Calculated properties

formula & space group & case & functional & remark & result & experimental value \\
\hline
H2Hg2SiO5 & Imm2 & - & MACE-MPA-0 (machine-learned potential) & doubtful: it relaxed to a cell whose proportions differ from the given one's by over 8% & lowest q = 0 optical phonon frequency ν_opt (minus sign if imaginary) -101.5 1/cm & - \\
GaYN₂ & P3m1 & -1.2% isotropic strain within the (0001) plane & DFT (PBEsol) & - & lowest q = 0 optical phonon frequency ν_opt (minus sign if imaginary) 114.3 1/cm; mean high-frequency relative permittivity 7.247 & - \\
ordered InP₀.₇₅As₀.₂₅ & Amm2 & - & SevenNet-l3i5 (machine-learned potential) & - & lowest q = 0 optical phonon frequency ν_opt (minus sign if imaginary) 56.20 1/cm & - \\
NiTiSi & F4̄3m & - & PET-MAD-S 1.6 (machine-learned potential) & - & lowest q = 0 optical phonon frequency ν_opt (minus sign if imaginary) 313.5 1/cm & - \\
Al₂GaSb₂As & P3m1 & +3% isotropic strain within the (101̄0) plane & PBEsol+D3(BJ) & - & lowest q = 0 optical phonon frequency ν_opt (minus sign if imaginary) 43.77 1/cm & - \\
MoW₂N₃ & P6̄m2 & -2% isotropic strain within the (0001) plane & PET-MAD-S 1.6 (machine-learned potential) & - & lowest q = 0 optical phonon frequency ν_opt (minus sign if imaginary) 78.77 1/cm & - \\
TlGeI₃ & Cmcm & - & PET-MAD-S 1.6 (machine-learned potential) & - & lowest q = 0 optical phonon frequency ν_opt (minus sign if imaginary) -44.97 1/cm & - \\
ErTaO4 & I-4m2 & - & MACE-MPA-0 (machine-learned potential) & - & lowest q = 0 optical phonon frequency ν_opt (minus sign if imaginary) 37.19 1/cm & - \\
ZnSiN2 & R-3m & - & DFT (PBE) & - & lowest q = 0 optical phonon frequency ν_opt (minus sign if imaginary) 82.52 1/cm; mean high-frequency relative permittivity 6.892; mean long-wavelength refractive index 2.625; birefringence (ne − no) 0.188 & ZnSiN2 (Pna21): refractive index 2.179 (film, at 676.4 nm, in the basal plane, TE min guided mode, assumed to be n_x) \\
CoPtSi₄ & R3̄m & - & SevenNet-l3i5 (machine-learned potential) & - & lowest q = 0 optical phonon frequency ν_opt (minus sign if imaginary) 73.74 1/cm & - \\
ordered Cd₀.₅Zn₀.₅O & R3m & - & DFT (PBEsol) & - & lowest q = 0 optical phonon frequency ν_opt (minus sign if imaginary) 29.17 1/cm & - \\
CdSrNa₂Sb₂ & Pmc2₁ & - & PET-MAD-S 1.6 (machine-learned potential) & - & lowest q = 0 optical phonon frequency ν_opt (minus sign if imaginary) 48.01 1/cm & - \\
Mo₂WN₃ & P6̄m2 & - & PET-OMat-S (machine-learned potential) & - & lowest q = 0 optical phonon frequency ν_opt (minus sign if imaginary) 80.65 1/cm & - \\
211 MAX phase AlNb₂C & - & under 12 GPa & DFT-LDA & - & lowest q = 0 optical phonon frequency ν_opt (minus sign if imaginary) 90.95 1/cm & - \\
Cu₂AgTi & Fm3̄m & - & EAM (force field) & - & lowest q = 0 optical phonon frequency ν_opt (minus sign if imaginary) 159.9 1/cm & - \\
Mo₂Nb & P3̄m1 & +3.6% isotropic strain within the (0001) plane & DFT (r2SCAN) & - & lowest q = 0 optical phonon frequency ν_opt (minus sign if imaginary) 176.2 1/cm & - \\